DFT results

DFT (PBEsol) gives an α-PbO2-type TiO2 supercell of 16 formula units with 2 Ti replaced by La and another 1 by W (lowest arrangement found, stress-free) (remark: the same calculation in r2SCAN+rVV10 missed its lab check; the rutile cell is partly reconstructed; the rutile cell can't hold a distortion that may lower it; the α-PbO2-type cell is partly reconstructed; these methods wrongly put other TiO2 phases below rutile; the α-PbO2-type cell's phonons weren't tested) a total energy referenced to the rutile polymorph of -92.1 meV per formula unit.

HSE06 on r2SCAN+rVV10 geometries gives an anatase TiO2 supercell of 16 formula units with 1 W substituting for Ti and 2 N for O (lowest arrangement found, stress-free) (remark: the same calculation in r2SCAN+rVV10 missed its lab check; these methods wrongly put other TiO2 phases below rutile) a total energy referenced to the rutile polymorph of -93.1 meV per formula unit.